Formula & Case & Theory & Remark & Segregation energy at the most favorable segregation site, referenced to the lowest-energy bulk Rh site (negative means segregation is favorable) [eV] \\
\hline
Mn at the Σ9 (221)[11̄0] symmetric tilt grain boundary in fcc Rh & 1.15 at/nm² of solute & r2SCAN & this method missed its lab check & -0.12 \\